First-principles data

Task: estimate the DFT (r2SCAN) result for the (111) surface of Ga8SbAs7 (F-43m) (remark: may be polar).
Answer: E_surf 1.0 J/m²